Calculations on a cobalt-on-nickel substitution in MnNi2Zn in Fm-3m, cubic (substitution level 1/16) with DFT (PBEsol) yield a substitution energy of 0.14 eV.
Calculations on Nb3CN2 in P-6m2, hexagonal with DFT (PBEsol) yield a density of states within about 0.4 eV of the Fermi level of 0.395 states/eV per atom.
With r2SCAN meta-GGA, we obtain for neutral rhodium on the titanium site in TiRhCu2 in P4/mmm, tetragonal (32-atom host supercell, chemical potentials taken from the elemental phases) a formation energy of 1.01 eV.
With N12-SX, we obtain for a (111) slab of Ba2OsH6 in Fm-3m, cubic (13.8 Å thick layer) an ionization energy of 3.02 eV.
With vdW-DF2, we obtain for SrAg2GaSi in I4mm a density of states within about 0.2 eV of the Fermi level of 0.368 states/eV per atom.
Calculations on Ga5AlN3As3 in P31m, trigonal with r2SCAN+SOC yield a density of states within about 0.4 eV of the Fermi level of 0.105 states/eV per atom.
Calculations on ordered Hf0.25Zr0.75S0.25Te1.75 in P3m1, trigonal with rVV10 yield a lattice constant a of 3.973 Å and a lattice constant c of 26.61 Å.
With PET-MAD-S 1.6 (machine-learned potential), we obtain for Al5NP4 in Imm2, orthorhombic a transverse speed of sound in a polycrystal of 4.834 km/s and an elastic Debye temperature of 608.2 K.
With DFT (PBEsol), we obtain for a neutral Cr vacancy in CeCr2CSi2 in P4/mmm (24-atom cell, from the pure elements) a formation energy of 2.54 eV.
Calculations on H2MnPCO6 in C2/m, monoclinic with r2SCAN+rVV10 yield a largest spin moment on one atom of 4.421 μB.
With HSE12s+SOC, we obtain for a (11-20) slab of ordered Rb0.5Na0.5HgBr3 in R-3, rhombohedral (3.6 Å thick layer) (remark: doubtful: the cells may differ in a second way, such as a distortion that only some of them made, so their differences needn't come from the stated change) a calculated band gap of 4.14 eV.
With MACE-MPA-0 (machine-learned potential), we obtain for NaPbIrH6 in F-43m, cubic (remark: without LO-TO splitting) a highest zone-center phonon frequency of 1975 cm-1.
With r2SCAN meta-GGA, we obtain for a neutral missing strontium atom (site 2 of 2) in Sr3VN3 in Cmcm, orthorhombic (28-atom host supercell, chemical potentials taken from the elemental phases) a formation energy of 3.43 eV.
With r2SCAN meta-GGA, we obtain for SrMgIn3 in F222, orthorhombic a bulk modulus of 42 GPa.
Calculations on a neutral missing niobium atom in Nb2NiSi2 in Immm, orthorhombic (35-atom host supercell, chemical potentials taken from the elemental phases) with DFT-LDA (remark: doubtful: it includes the strain energy of another functional's geometry) yield a formation energy of 3.98 eV.
Calculations on WTi2SiC4 in P3m1, trigonal with r2SCAN meta-GGA yield a lattice constant a of 3.241 Å and a lattice constant c of 10.85 Å.